Calculated properties

When orthorhombic Pbcn HfO2 (epitaxially strained to the (001) plane of the polar phase at +1% biaxial strain, in its own lowest-energy orientation) is calculated with HSE06 on r2SCAN+rVV10 geometries (remark: not checked against measurements), the highest occupied state relative to that of the polar Pca2_1 film (anion alignment) is -0.23 eV and the ΔE_CBM vs polar Pca21 film (anion alignment) is -0.08 eV.
We ran PBEsol on rescaled r2SCAN geometries on a suspended (100)-oriented film, 0.71 nm in thickness, of CoSi2 in Fm-3m, no. 225 (5 atomic layers, Si-terminated on both sides, ordered O adlayer of 7.1 atoms/nm² on the top surface) (remark: not checked against measurements) and found that its [E(slab + n O) − E(slab) − (n/2) E(O2)]/n without ZPE is -3.24 eV.
We ran LAK on r2SCAN geometries on Al-doped 3C-SiC (F-43m) with 3.12% of the Si sites substituted (1.5×10²¹ cm⁻³) (neutral dopants in a periodic supercell, undoped r2SCAN lattice parameters, without SOC) (remark: not checked against measurements) and found that its hole Fermi energy Ev − EF of the undoped host at equal hole density in the rigid-band approximation is 0.163 eV and its DOS(EF) of the pristine host under equivalent rigid-band hole doping is 1.3e+22 per eV per cm³.
We ran r2SCAN-D4//ωB97X-D3(BJ) on the reactant complex of the gas-phase ligand exchange Si(CH3)3(N(CH3)2) + AlH3 → SiH(CH3)2(N(CH3)2) + AlH2(CH3) (spin singlet) (remark: not checked against measurements) and found that its enthalpy relative to the separated reactants at 298 K is -128.0 kJ/mol.
When Bi segregated at the Σ5 (210)[001] symmetric tilt grain boundary in fcc Cu (0.86 nm² per solute atom) is calculated with DFT (r2SCAN) (remark: this method missed its lab check), the impurity segregation energy from substitutional solution in bulk copper, energetically most favourable site (negative if bound) is -1.33 eV.
When the reaction N-H* + HfCl4 → N-HfCl3* + HCl (first ligand exchange) on GaN(10-10) surface with every top-layer Ga capped by one NH2 and every top-layer N capped by one H (surface cell area 0.99 nm²) is calculated with rev-vdW-DF2//r2SCAN+rVV10 (remark: not checked against measurements), the adsorption energy prior to reaction, negative for binding is -2.06 eV, the energy of reaction between isolated reactants and isolated products is -0.05 eV, the E(separated products, best site found) − E(separated reactants) is -0.48 eV, the reaction energy from separated reactants to adsorbed products, before desorption is -1.64 eV and the product desorption energy is 1.59 eV.
When the reaction N-H* + B2H6 → N-B2H5* + H2 on amorphous Si3N4 with 4.3 NH2 and 4.3 NH per nm² (1.16 nm² cell, gas at 10 Pa) is calculated with transition-state theory on ωB97M-V//r2SCAN+rVV10 (remark: r2SCAN+rVV10 missed its lab check on sticking probabilities; a higher saddle may lie on the way; its edge-sharing tetrahedra may be unusually reactive; one patch of a glass that a learned potential made; other bonds change too; the saddle may be that of another motion; the slab has a lower form; with estimated vibrations), the log10 of the site-normalized net reaction rate in s⁻¹ at 150 °C, with competing channels neglected is -18.2, the log10 of the site-normalized net reaction rate in s⁻¹ at 250 °C, with competing channels neglected is -14.5, the log10 of the site-normalized net reaction rate in s⁻¹ at 350 °C, with competing channels neglected is -12.0 and the log10 of the site-normalized net reaction rate in s⁻¹ at 450 °C, with competing channels neglected is -10.1.
When Cd-doped monoclinic Hf0.5Zr0.5O2 (P21/c) with Cd on 9.38% of cation sites and charge-compensating vacancies on 4.69% of O sites (relaxed lattice parameters and positions (zero stress), one Zr15Hf14Cd3O61 SQS, no configurational averaging) is calculated with DFT-PBEsol (remark: not checked against measurements; the polar phase is strongly distorted; a more distorted form of the stress-free polar phase is lower), the energy relative to the polar orthorhombic Pca2_1 phase is -41.8 meV per formula unit.
When SiH2(NHtBu)2 adsorbed on Si(100)-(2×1), with one OH and one H on each dimer, and every OH on the same side of the row (molecularly adsorbed at 0.42 per nm²) is calculated with r2SCAN+rVV10 (remark: not checked against measurements), the adsorption energy, defined as E(adsorbate/surface) − E(surface) − E(free adsorbate) is -0.98 eV.
We ran r2SCAN with HSE06 band edges on interstitial B (B_i) in AlAs (remark: a lower state may be missing; such peaks were too low in GaN) and found that its luminescence peak if a centre of charge 0 captures a hole radiatively is 0.90 eV.
When [Cd(NH2OH)(OH)(H2O)4]⁺ in aqueous solution (octahedral, singlet, ligand bound by 1 amine N, protonated at O on N; ligand, in any protonation state: hydroxylamine) is calculated with ωB97M-V/SMD//B3LYP-D4 with no outer waters, the intrinsic atomic orbital partial charge on cadmium is 1.56 e, the IAO charge on the NH2OH ligand is -0.05 e, the IAO charge per coordinated H2O (avg.) is 0.06 e, the net IAO charge on coordinated hydroxide is -0.73 e and the q_IAO(most positive H) is 0.429 e.
We ran LAK on r2SCAN geometries on an O atom (bonded to 1 In, 1 Ga and 2 Zn; 2.95 Å from the defect) at an O vacancy holding two H (charge 0; as two H on metals; the missing O was bonded to 1 In and 2 Ga; nearest metals Ga at 2.0 Å, Ga at 2.0 Å, In at 2.4 Å, Zn at 2.9 Å and Zn at 3.0 Å) in InGaZnO4 with an amorphous structure (remark: such values missed their lab check; a learned potential made the glass) and found that its ¹⁷O QCC (C_Q) is -2.38 MHz.